Computed values

Ca3AsN (space group Pnma) / r2SCAN shifted to the HSE06 gap / static index of refraction (electronic only): 2.64 / optical permittivity ε_opt: 6.96 / RI at 589 nm: 2.98 / optical birefringence (λ → ∞): 0.007 / birefringence at 589 nm: 0.016 / direct absorption edge (α = 1 μm⁻¹): 1.79 eV
Fe14RhIr (space group P4/mmm) / r²SCAN / EFG V_zz (Rh): 0.38 ×10²¹ V/m² / asymmetry parameter η of the Rh EFG tensor: 0.00
Cs2BaPbBr6 (space group P21/c) / r2SCAN+rVV10 / calculated direct gap E_g^dir: 4.25 eV / calculated E_g (with SOC): 3.37 eV
RbFeBr4 (space group P21/m) / r2SCAN+U+rVV10 / Rb 4p PDOS per atom integrated over occupied states: 6.0 / VBM-referenced center of mass of the occupied Rb 4p partial DOS: -9.07 eV / Fe 3d PDOS per atom integrated over occupied states: 5.9 / VBM-referenced center of mass of the occupied Fe 3d partial DOS: -5.32 eV / Br 4p PDOS per atom integrated over occupied states: 5.5 / VBM-referenced center of mass of the occupied Br 4p partial DOS: -1.23 eV
EuInI3 (space group Cmcm) / r2SCAN+rVV10 / absolute value of the nuclear quadrupole coupling constant of indium: 57.1 MHz / In NQR frequency ν_NQR (highest line): 9.47 MHz
CaMn(BO3)2 (space group R-3) / r2SCAN+U / splitting between the top valence band and the next same-spin band: 0.01 eV
Ti6CoSn2 (space group P-62m) / r²SCAN (remark: metallic, and in good metals electrons carry most of the heat) / Pugh's ductility index (B/G): 1.85 / longitudinal wave speed c_L: 5.75 km/s / transverse sound velocity: 3.22 km/s / mean sound velocity v_m: 3.59 km/s / Debye temperature (Θ_D): 411 K / minimum lattice thermal conductivity κ_min: 1.0 W/(m·K)
Ti4AgZn5 (space group P4/mmm) / r²SCAN / d ln μ/d ln V of the magnetic moment μ: 0.92 / hydrostatic bulk modulus: 113 GPa
CuMgPdO4 (space group Imma) / r2SCAN shifted to the HSE06 gap / static index of refraction (electronic only): 2.35 / optical permittivity ε_opt: 5.50 / RI at 589 nm: 2.50 / optical birefringence (λ → ∞): 0.089 / birefringence at 589 nm: 0.075 / direct absorption edge (α = 1 μm⁻¹): 2.76 eV
SrYIn (space group P4/nmm) / r²SCAN / net magnetic moment μ: 0.0 μB/atom
C26H26F2O2Ti (space group C2) / r2SCAN+rVV10 / m_e* along c: 17 m₀
Li3OsBr8 (space group C222) / r2SCAN+rVV10 / net magnetic moment μ: 0.0 μB/atom
CsKTcF6 (space group P-31c) / r2SCAN shifted to the HSE06 gap / ordinary refractive index at 589 nm: 1.45 / refractive index at 589 nm for light polarized along c: 1.44
Ba2Pd6ZnIn (space group R-3) / r²SCAN / R(450 nm): 48 % / R(550 nm): 48 % / R(633 nm): 50 % / R(650 nm): 51 %
FeNb2S4 (space group P-3m1) / r2SCAN+rVV10 / second-order elastic constant C11: 205 GPa / second-order elastic constant C12: 52.9 GPa / second-order elastic constant C13: 26.9 GPa / second-order elastic constant C33: 91.5 GPa / second-order elastic constant C44: 26.0 GPa / second-order elastic constant C14: -4.2 GPa
Ca2Rh2Si (space group C2/c) / r²SCAN / DOS(E_F): 0.50 per eV per atom
CuZnTe2 (space group R3m) / r2SCAN+rVV10 / absolute value of the nuclear quadrupole coupling constant of zinc: 0.523 MHz / Zn NQR frequency ν_NQR (highest line): 0.157 MHz
K3La3CeS8 (space group R-3m) / r2SCAN+rVV10 / EFG V_zz (K): -1.24 ×10²¹ V/m² / asymmetry parameter η of the K EFG tensor: 0.08 / absolute value of the nuclear quadrupole coupling constant of potassium: 1.81 MHz / K NQR frequency ν_NQR (highest line): 0.908 MHz / EFG V_zz (La): 7.78 ×10²¹ V/m² / asymmetry parameter η of the La EFG tensor: 0.28
SmCoAsO (space group P4/nmm) / r²SCAN / As 4p PDOS per atom integrated over occupied states: 3.8 / As 4p-band center vs. E_F (occupied states): -4.08 eV / O 2p PDOS per atom integrated over occupied states: 4.8 / O 2p-band center vs. E_F (occupied states): -4.31 eV
Mo2Cr3C2 (space group C2/m) / r²SCAN / real permittivity ε′ at 633 nm: 3.1 / absorptive part ε_2 of the complex permittivity for 633 nm light: 33
K3Zn2MnF9 (space group P4/mmm) / r2SCAN+U shifted to the HSE06 gap / static index of refraction (electronic only): 1.48 / optical permittivity ε_opt: 2.20 / RI at 589 nm: 1.49 / optical birefringence (λ → ∞): 0.001 / birefringence at 589 nm: 0.001 / Abbe coefficient: 79
Nb3InB2 (space group P63/mmc) / r²SCAN / EFG V_zz (In): -20.4 ×10²¹ V/m² / asymmetry parameter η of the In EFG tensor: 0.00 / absolute value of the nuclear quadrupole coupling constant of indium: 381 MHz / In NQR frequency ν_NQR (highest line): 63.5 MHz / EFG V_zz (B): 0.22 ×10²¹ V/m² / asymmetry parameter η of the B EFG tensor: 0.00
Mg3Ni2Rh (space group P-3m1) / r²SCAN / DOS(E_F): 0.19 per eV per atom
La6Ni4RuAl3Sn (space group P-6m2) / r²SCAN / worst-axis resistivity scaling figure of merit ρ_0 × λ: 41.1 ×10⁻¹⁶ Ω m²
Hf2Cr3Co (space group C2/m) / r²SCAN / Hf 5d PDOS per atom integrated over occupied states: 3.1 / Hf 5d-band center vs. E_F (occupied states): -2.03 eV / Cr 3d PDOS per atom integrated over occupied states: 5.1 / Cr 3d-band center vs. E_F (occupied states): -1.98 eV / Co 3d PDOS per atom integrated over occupied states: 7.8 / Co 3d-band center vs. E_F (occupied states): -2.17 eV
Ba4ZrV3O12 (space group C2) / r2SCAN+U / V/N: 14 Å3/atom
TiP4O12 (space group C2/c) / r2SCAN shifted to the HSE06 gap / static index of refraction (electronic only): 1.72 / optical permittivity ε_opt: 2.95 / RI at 589 nm: 1.75 / optical birefringence (λ → ∞): 0.108 / birefringence at 589 nm: 0.128 / Abbe coefficient: 27
Zr2Mn12P7 (space group P-6) / r²SCAN / average atomic basin volume of zirconium from Bader analysis: 13.5 Å³ / average atomic basin volume of manganese from Bader analysis: 10.8 Å³ / average atomic basin volume of phosphorus from Bader analysis: 16.9 Å³
HfZrBiP (space group P63mc) / r²SCAN / EFG V_zz (P): 0.16 ×10²¹ V/m² / asymmetry parameter η of the P EFG tensor: 0.00
AgZn6Ga2 (space group Immm) / r²SCAN / DOS(E_F): 0.21 per eV per atom
VFe8 (space group I4/mmm) / r²SCAN / absorption cross section per unit volume of a small sphere in water from 400 to 700 nm: 12 μm²/μm³ / absorption cross section per unit volume of a small sphere in water from 700 to 1350 nm: 5.1 μm²/μm³
CaCuZnGe2 (space group I-4m2) / r²SCAN / E_form: -0.4 eV atom⁻¹